Computed values

HSE06 + transition-state theory with r2SCAN prefactors run on hydrogen interstitial (H_i) in amorphous In-Zn oxide with In:Zn = 2:1, mean of the values at the individual sites (remark: a learned potential made the glass; not checked against measurements; only 9 of 32 sites gave a value; in r2SCAN it would probably ionise first at most sites; a larger cell would probably lower r2SCAN's barrier at most sites) finished: log10 of the rate in Hz at 100 °C for the lowest-barrier hop that takes H off a metal and into a hydroxyl, charge -1 = -2.2, log10 of the rate in Hz at 250 °C for the lowest-barrier hop that takes H off a metal and into a hydroxyl, charge -1 = 2.3, log10 of the rate in Hz at 400 °C for the lowest-barrier hop that takes H off a metal and into a hydroxyl, charge -1 = 4.9
transition-state theory on rev-vdW-DF2//r2SCAN+rVV10 run on HfF4 (-111) surface, ligand transfer F* + Hhfac → hfac* + HF, which hands hfac to a top Hf atom (originally bonded to 6 F), cell area 1.78 nm² (remark: r2SCAN+rVV10 missed its lab check on barriers) finished: log10 of the unimolecular rate constant in s⁻¹ at 150 °C, adsorbed state to transition state = 5.6, log10 of the unimolecular rate constant in s⁻¹ at 250 °C, adsorbed state to transition state = 6.9, log10 of the unimolecular rate constant in s⁻¹ at 350 °C, adsorbed state to transition state = 7.8
r2SCAN run on [1-10] asymmetric tilt Σ3 (771)/(113) GB of C (diamond structure) (remark: not checked against measurements; a lower structure may exist; may depend on the cell's size) finished: work of separation, W_sep = 8.51 J m-2
transition-state theory on optB88-vdW//r2SCAN+rVV10 run on amorphous WO3, OH coverage 4.1 nm⁻² (native WOx model), reaction [C2H3O2]* + HfCl4 → Cl* + [C2H3O2]HfCl3 at a full inhibitor layer of acetic acid (bound by AcOH + OH* → C2H3O2* + H2O; 3.4 per nm²), less one molecule per cell,, 10 Pa gas pressure, 1.46 nm² cell (remark: not checked against measurements; a structure isn't fully relaxed; from a constrained structure, not a true saddle; one patch of a glass that a learned potential made; with estimated vibrations) finished: common logarithm of the forward reaction rate coefficient (per second, from the adsorbed state) at 250 °C = 0.9
HSE06 run on beta-silicon nitride (P63/m, hexagonal), Sb substitutional on Si, spin-polarized, total moment 1 μB at charge state -2 and 0 μB at charge state -3 (remark: it has rearranged away from the named sites; one vibration describes it poorly; such values missed their lab check) finished: electron–phonon coupling strength (Huang–Rhys factor) in charge state -2, from the geometry of charge state -3 = 34, ħω_eff, charge state q = -2, along the -2/-3 configuration coordinate = 39 meV, electron–phonon coupling strength (Huang–Rhys factor) in charge state -3, from the geometry of charge state -2 = 24, ħω_eff, charge state q = -3, along the -2/-3 configuration coordinate = 44 meV, PL FWHM (0 K, hole capture, initial charge -3) = 0.47 eV
ωB97M-V/SMD//B3LYP-D4 run on aqueous reaction Si(NH2)3-N(SiH3)2 + NH2O⁻ (Si–N scission, SiN_x cluster model), associative attack at 1 molar etchant, with 3 more water molecules included explicitly (remark: this method missed its lab check; ωB97M-V's Si-N barriers are far below those from measured etch rates) finished: gas-phase electronic energy component of the Gibbs free energy of activation at 25 °C = 15.9 kJ mol⁻¹, continuum solvation component of the Gibbs free energy barrier at 25 °C = 4.9 kJ mol⁻¹, vibrational zero-point term in the activation Gibbs energy at T = 25 °C = 14.4 kJ mol⁻¹, thermal enthalpy term in the activation free energy at 25 °C = -1.9 kJ mol⁻¹, −TΔS contribution to ΔG‡ at 25 °C = 57.6 kJ mol⁻¹
PBEsol ΔSCF on r2SCAN+rVV10 geometries run on bare Ir(111) surface, C atom (bonded to 3 H and C; one of 2 alike) of intact adsorbed iPrOH, adsorbate coverage of 0.98 per nm² finished: C 1s core-level binding energy (CLBE, Fermi-level reference, aligned to one measured peak) = 284.27 eV
r2SCAN on r2SCAN+rVV10 geometries run on amorphous Al2SiO5 network, reaction Si-O + H2O → Si-OH + H-O of one molecule with one Si-O bond, bond with the minimum transition-state energy among those sampled (remark: barely checked against measurements; a learned potential made the glass; probably about 0.2 eV too low, to judge by coupled cluster on molecules; the search is unsure in glasses with a metal; the attacked bond doesn't fully break; includes the molecule's move from another atom, where it may react more easily) finished: E_a (from the molecule's lowest state next to the bond) = 0.31 eV
r2SCAN ΔSCF run on amorphous In-Ga-Zn oxide (In:Ga:Zn = 1:3:2), In atom (neighbours O at 2.08, 2.11, 2.11, 2.15 and 2.20 Å; nearest metal In at 3.21 Å), defect-free, quenched sample 7 (remark: not checked against measurements; a learned potential made the glass) finished: In 3d chemical shift in binding energy, referenced to the average of all In sites in the defect-free film = -0.44 eV
rev-vdW-DF2 run on otherwise H-covered Si(110), band of the bend of SiH bonded to three Si (6 modes per cell) at the reacting site before the step SiHCl3(g) → SiHCl2* + Cl* (at two bonded surface atoms (bare Si and bare Si)), 1.3 nm² cell finished: intensity-weighted average harmonic wavenumber = 601 cm⁻¹
ωB97M-V//ωB97X-D3(BJ) run on gas-phase reaction Al(CH3CH(CH3)O)(CH3)2 + Si(OH)(OSiH3)3 → Al(OSi(OSiH3)3)(CH3CH(CH3)O)(CH3) + CH4, second reactant: a molecular model of a lone silanol; surface modeled: silica (remark: not checked against measurements) finished: ΔH‡ (298 K, singlet path, vs. separated reactants) = -42.2 kJ mol⁻¹
harmonic transition-state theory on r2SCAN+rVV10//rev-vdW-DF2 run on cleavage of CO2* into CO* and O* on Mo(110) with 7.1 CO per nm² preadsorbed, A = 1.12 nm² (remark: the same calculation in rev-vdW-DF2 missed its lab check on clean surfaces' barriers; any barrier to entering the layer is left out; no saddle, as the path falls straight to the products) finished: log10 of the probability of reaction per impinging gas molecule at 300 °C, provided the layer does not block it = 0.0
r2SCAN+rVV10 run on clean AlN(10-10), C atom (in C3H9Si; bonded to 3 H and Si; one of 2 alike) of reacted SiMe4 (split into C3H9Si (on Al and N) and CH3 (on Al)), adsorbate coverage of 1.08 per nm² (remark: other products may be lower) finished: interatomic distance between bonded C and H atoms = 1.09 Å, interatomic distance between bonded C and Si atoms = 1.87 Å, height h above the top non-H atom of the adsorbate-free slab = 2.8 Å
rev-vdW-DF2//r2SCAN+rVV10 run on α-cristobalite SiO2(101) with 4.9 Si-CH3 per nm², etch step (*O)3Si(CH3) + H2O(g) → (*O)2Si(CH3)(OH) + *OH (H2O breaking the Si-O back bond), 1.63 nm² cell (remark: not checked against measurements) finished: initial-state adsorption energy E_ad (negative for binding) = -0.33 eV, product energy minus the sum of the isolated reactant energies = 1.10 eV, net energy change from non-interacting reactants to product at the preferred site among those tested = -0.02 eV
transition-state theory on r2SCAN+rVV10 run on pristine Ru(0001), isopropoxodimethylaluminium adsorbed on a full inhibitor layer of butanethiol (bound by BuSH → C4H9S* + ½ H2; 5.7 per nm²), less one molecule per cell,, 10 Pa gas pressure, 1.57 nm² cell (remark: not checked against measurements; with estimated vibrations) finished: log10 of the equilibrium fractional coverage by the intact molecule at 250 °C, ignoring reactions = -8.9
LAK on r2SCAN geometries run on amorphous ternary oxide containing gallium and zinc in a mole ratio of 5 to 1, Ga atom (neighbours O at 1.79, 1.82, 1.89 and 1.90 Å; nearest metal Ga at 2.89 Å; 4.61 Å from the defect) at an O vacancy holding two H (charge +1; as H2; the missing O was bonded to 3 Ga; nearest metals Ga at 1.7 Å, Ga at 2.6 Å, Ga at 2.8 Å, Ga at 2.9 Å and Ga at 3.4 Å) (remark: not checked against measurements; a learned potential made the glass; the isotropic part lacks core polarization; this form is never the stable one in HSE06) finished: isotropic average Tr(A)/3 of the ⁶⁹Ga hyperfine tensor = 21.9 MHz, smallest-magnitude principal value of the ⁶⁹Ga hyperfine tensor = 21.0 MHz, ⁶⁹Ga HFC tensor principal value of intermediate magnitude = 21.2 MHz, principal value of A(⁶⁹Ga) with the largest magnitude = 23.5 MHz
rev-vdW-DF2 run on substitutional Pt on the Ti site 4.2 Å below the Si-terminated C49-TiSi2(021) surface, axes a < c < b (remark: the real surface would probably be partly covered by its own adatoms) finished: Pt height above the topmost atoms of the clean surface = -3.99 Å, off-site displacement of Pt = 0.58 Å, shortest d(Pt–Si) = 2.42 Å, partial charge on Pt from Bader analysis = -1.32 e, max. host atom displacement = 0.27 Å
ωB97M-V/SMD//B3LYP-D4 run on hydrolytic cleavage of the silicon–oxygen bond of the low-k organosilicate model compound Si(CH3)2(OH)-OSi(OH)3 by H3O⁺ in aqueous acid, associative attack at 1 molar etchant, with 3 more water molecules included explicitly (remark: this method missed its lab check; the change with temperature is unreliable; probably too high, as the hydronium must stay beside the bond) finished: Δ‡G at 80 °C (greatest increase from the reactants or any preceding local minimum) = 106.5 kJ mol⁻¹, log10 of the pseudo-first-order Eyring rate constant per bond in s⁻¹ at 80 °C and 1 mol/L etchant = -2.9, Δ‡G at 160 °C (greatest increase from the reactants or any preceding local minimum) = 122.8 kJ mol⁻¹, log10 of the pseudo-first-order Eyring rate constant per bond in s⁻¹ at 160 °C and 1 mol/L etchant = -1.9
LAK on r2SCAN geometries run on amorphous ternary oxide containing gallium and zinc in a mole ratio of 1 to 5, O atom (bonded to 4 Zn at 1.92 to 2.03 Å), defect-free, melt-quenched sample 1 (remark: such values missed their lab check; a learned potential made the glass) finished: ¹⁷O QCC (C_Q) = 1.40 MHz
r2SCAN run on an extra Ru atom in amorphous Hf2Si2O5N2, charge +1, Fermi level at mid-gap, mean over cells' lowest sites (remark: not checked against measurements; a learned potential made the glass) finished: dissolution energy relative to bulk Ru = 2.72 eV, solution energy (atomic Ru reference) = -3.55 eV
r2SCAN+rVV10//rev-vdW-DF2 run on cyclo[CH2CH2CH2CH2CH2] adsorbed on Al/Co-terminated CoAl(110) (remark: the same calculation in rev-vdW-DF2 missed its lab check on binding energies; the slab's lower magnetic state isn't used) finished: adsorption Gibbs free energy ΔG_ads(T, p) at T = 200 °C and p = 10 Pa, harmonic approximation = 0.54 eV, adsorption Gibbs free energy ΔG_ads(T, p) at T = 300 °C and p = 10 Pa, harmonic approximation = 0.79 eV, adsorption Gibbs free energy ΔG_ads(T, p) at T = 400 °C and p = 10 Pa, harmonic approximation = 1.03 eV
TASK on r2SCAN geometries run on heavily doped Ge (Fd-3m) with P substituting for 1.85% of the host atoms (8.1×10²⁰ cm⁻³), neutral dopants on a regular lattice, r2SCAN cell of the dopant-free crystal, SOC off, L valley used for the CBM (remark: the same calculation in HSE06 missed its lab check) finished: band-filling shift of the absorption edge for as many electrons in the rigid bands of the dopant-free host = 0.584 eV, Drude effective mass of the dopant-free host with as many conduction electrons, modelled with rigid bands = 0.171 m0, unscreened Drude plasma frequency of the pure host with equivalent rigid-band electron doping = 2.56 eV
LC-ωPBE-D3(BJ)/SMD//B3LYP-D4 run on Si–N bond cleavage in Si(CH3)2(NH2)-NHSiH3 (a cluster model of SiCN) by HF2⁻ in aqueous solution, associative attack at 1 molar etchant, with 3 more water molecules included explicitly (remark: this method missed its lab check) finished: ΔG of the reactant complex vs. separated reactants (25 °C) = 10.9 kJ mol⁻¹, activation free energy from the separated reactants to the first transition state (Si–F bond formation) at 25 °C = 58.0 kJ mol⁻¹, free energy of intermediate 1 (adduct) at 25 °C with respect to the separated reactants = -7.1 kJ mol⁻¹, second-intermediate free energy referenced to the free reactants (adduct, 25 °C) = 67.1 kJ mol⁻¹, Gibbs free energy change from the separated reactants to the product complex at 25 °C = -12.8 kJ mol⁻¹
r2SCAN run on Al2O3-capped hcp Ru(10-10) with a thin, melt-quenched cap, coverage 49 atoms/nm², average of 2 configurations, top two substrate layers 0.78 Å apart as cut, 92 Å² surface cell (remark: not checked against measurements; a learned potential made the layer) finished: share of surface-reflected electrons that conserve k∥ = 0.44, interband reflection fraction for electrons = 0.61